Computed values

When ordered In$_{0.5}$Ga$_{0.5}$P (P3m1, No. 156) (ε_[0001] = +1.6%, uniaxial) is calculated with PBE0@PBE, the theoretical energy band gap is 2.30 eV. Experiment gives unstrained In0.5Ga0.5P (phase not stated) a band gap of 1.8 eV.